Compound & Space group & Case & Theory & Cell volume per atom [A^3/atom] \\
\hline
ordered GaP0.5As0.5 & P3m1 & - & PET-MAD-S 1.6 (machine-learned potential) & 21.5 \\
ordered MoS1.5Te0.5 & Imm2 & - & SevenNet-0+D3(BJ) (machine-learned potential) & 19.5 \\
niobium phosphide & I41md & -3% biaxial strain in the (001) plane & optB88-vdW & 15.7 \\
Ag3IrN & Pm-3m & - & SevenNet-0 (machine-learned potential) & 15.5 \\